DFT results

[r2SCAN meta-GGA] NbPdP in Pnma: magnetic moment = 0.00 μB/atom